r²SCAN run on MoFe₂ Laves phase finished: plasma energy = 2.97 eV, √⟨v_F²⟩ = 2.54 ×10⁵ m/s, product of electrical resistivity ρ and carrier mean free path λ = 15.1 ×10⁻¹⁶ Ω m², lowest Drude plasma frequency = 2.86 eV, max. plasma freq. = 3.02 eV, product of bulk resistivity and mean free path (ρ0λ) along the optimal axis = 15.0 ×10⁻¹⁶ Ω m²
r²SCAN run on TiTa₃Ru₄ (space group #47) finished: plasma energy = 4.68 eV, √⟨v_F²⟩ = 3.90 ×10⁵ m/s, product of electrical resistivity ρ and carrier mean free path λ = 9.66 ×10⁻¹⁶ Ω m², lowest Drude plasma frequency = 3.75 eV, max. plasma freq. = 5.22 eV, product of bulk resistivity and mean free path (ρ0λ) along the optimal axis = 8.03 ×10⁻¹⁶ Ω m²
r2SCAN+rVV10 run on ScZr2Te4 (space group C2/m) finished: plasma energy = 2.34 eV, √⟨v_F²⟩ = 3.51 ×10⁵ m/s, product of electrical resistivity ρ and carrier mean free path λ = 33.7 ×10⁻¹⁶ Ω m², lowest Drude plasma frequency = 1.47 eV, max. plasma freq. = 2.83 eV, product of bulk resistivity and mean free path (ρ0λ) along the optimal axis = 22.6 ×10⁻¹⁶ Ω m²
r²SCAN run on alpha2-Au₃Zn finished: plasma energy = 5.07 eV, √⟨v_F²⟩ = 8.99 ×10⁵ m/s, product of electrical resistivity ρ and carrier mean free path λ = 18.6 ×10⁻¹⁶ Ω m², lowest Drude plasma frequency = 4.86 eV, max. plasma freq. = 5.18 eV, product of bulk resistivity and mean free path (ρ0λ) along the optimal axis = 17.3 ×10⁻¹⁶ Ω m²
r²SCAN run on Zr₄CoRh₃ (space group #6) finished: plasma energy = 2.47 eV, √⟨v_F²⟩ = 2.97 ×10⁵ m/s, product of electrical resistivity ρ and carrier mean free path λ = 25.6 ×10⁻¹⁶ Ω m², lowest Drude plasma frequency = 2.26 eV, max. plasma freq. = 2.65 eV, product of bulk resistivity and mean free path (ρ0λ) along the optimal axis = 22.8 ×10⁻¹⁶ Ω m²
r²SCAN run on Zr₈ZnC₄ (space group #87) finished: plasma energy = 2.45 eV, √⟨v_F²⟩ = 2.73 ×10⁵ m/s, product of electrical resistivity ρ and carrier mean free path λ = 23.7 ×10⁻¹⁶ Ω m², lowest Drude plasma frequency = 2.08 eV, max. plasma freq. = 3.07 eV, product of bulk resistivity and mean free path (ρ0λ) along the optimal axis = 15.6 ×10⁻¹⁶ Ω m²
r²SCAN run on Hf₂CuSi₂ (space group #12) finished: plasma energy = 3.45 eV, √⟨v_F²⟩ = 4.51 ×10⁵ m/s, product of electrical resistivity ρ and carrier mean free path λ = 19.7 ×10⁻¹⁶ Ω m², lowest Drude plasma frequency = 3.14 eV, max. plasma freq. = 3.90 eV, product of bulk resistivity and mean free path (ρ0λ) along the optimal axis = 16.5 ×10⁻¹⁶ Ω m²
r²SCAN run on MgVRu2 (space group P4/mmm) finished: plasma energy = 5.06 eV, √⟨v_F²⟩ = 4.71 ×10⁵ m/s, product of electrical resistivity ρ and carrier mean free path λ = 10.0 ×10⁻¹⁶ Ω m², lowest Drude plasma frequency = 3.56 eV, max. plasma freq. = 5.66 eV, product of bulk resistivity and mean free path (ρ0λ) along the optimal axis = 8.38 ×10⁻¹⁶ Ω m²
r²SCAN run on Mg₆RuTe₂ (space group #189) finished: plasma energy = 1.71 eV, √⟨v_F²⟩ = 3.62 ×10⁵ m/s, product of electrical resistivity ρ and carrier mean free path λ = 64.9 ×10⁻¹⁶ Ω m², lowest Drude plasma frequency = 1.68 eV, max. plasma freq. = 1.75 eV, product of bulk resistivity and mean free path (ρ0λ) along the optimal axis = 64.9 ×10⁻¹⁶ Ω m²
r²SCAN run on Zr6Mn2Au (space group Immm) finished: plasma energy = 1.86 eV, √⟨v_F²⟩ = 1.79 ×10⁵ m/s, product of electrical resistivity ρ and carrier mean free path λ = 27.5 ×10⁻¹⁶ Ω m², lowest Drude plasma frequency = 1.63 eV, max. plasma freq. = 2.11 eV, product of bulk resistivity and mean free path (ρ0λ) along the optimal axis = 22.0 ×10⁻¹⁶ Ω m²
r²SCAN run on La₄O₂Se₃ (space group #12) finished: plasma energy = 2.45 eV, √⟨v_F²⟩ = 3.87 ×10⁵ m/s, product of electrical resistivity ρ and carrier mean free path λ = 34.6 ×10⁻¹⁶ Ω m², lowest Drude plasma frequency = 1.03 eV, max. plasma freq. = 3.38 eV, product of bulk resistivity and mean free path (ρ0λ) along the optimal axis = 19.9 ×10⁻¹⁶ Ω m²
r²SCAN run on BaSrGa3 (space group Cmcm) finished: plasma energy = 2.17 eV, √⟨v_F²⟩ = 2.68 ×10⁵ m/s, product of electrical resistivity ρ and carrier mean free path λ = 31.1 ×10⁻¹⁶ Ω m², lowest Drude plasma frequency = 0.83 eV, max. plasma freq. = 3.03 eV, product of bulk resistivity and mean free path (ρ0λ) along the optimal axis = 17.2 ×10⁻¹⁶ Ω m²
r2SCAN+rVV10 run on CuZnCr₄Te₈ (space group #216) finished: plasma energy = 2.15 eV, √⟨v_F²⟩ = 4.35 ×10⁵ m/s, product of electrical resistivity ρ and carrier mean free path λ = 47.4 ×10⁻¹⁶ Ω m², current spin polarisation P = 26 %
r²SCAN run on Sc₃Mg₃PdPt₂ (space group #189) finished: plasma energy = 3.16 eV, √⟨v_F²⟩ = 2.74 ×10⁵ m/s, product of electrical resistivity ρ and carrier mean free path λ = 15.9 ×10⁻¹⁶ Ω m², lowest Drude plasma frequency = 2.52 eV, max. plasma freq. = 4.15 eV, product of bulk resistivity and mean free path (ρ0λ) along the optimal axis = 8.83 ×10⁻¹⁶ Ω m²
r²SCAN run on ordered Ba₀.₅Ca₀.₅ (space group #51) finished: plasma energy = 1.55 eV, √⟨v_F²⟩ = 2.62 ×10⁵ m/s, product of electrical resistivity ρ and carrier mean free path λ = 60.8 ×10⁻¹⁶ Ω m², lowest Drude plasma frequency = 1.09 eV, max. plasma freq. = 2.04 eV, product of bulk resistivity and mean free path (ρ0λ) along the optimal axis = 38.3 ×10⁻¹⁶ Ω m²
r²SCAN run on Ca₂Pd₄AlSi₃ (space group #115) finished: plasma energy = 5.08 eV, √⟨v_F²⟩ = 5.99 ×10⁵ m/s, product of electrical resistivity ρ and carrier mean free path λ = 11.8 ×10⁻¹⁶ Ω m², lowest Drude plasma frequency = 4.33 eV, max. plasma freq. = 5.42 eV, product of bulk resistivity and mean free path (ρ0λ) along the optimal axis = 10.0 ×10⁻¹⁶ Ω m²